{"compound": "monoclinic (P21/c) HfO2 with Gd on 3.12% of the cation sites and F on 1.56% of the anion sites", "system": "stress-free, one quasi-random Hf31GdO63F cell", "method": "r²SCAN+rVV10", "remark": "not checked against measurements", "VRH bulk modulus [GPa]": 188, "arithmetic mean of the Voigt and Reuss shear moduli [GPa]": 102}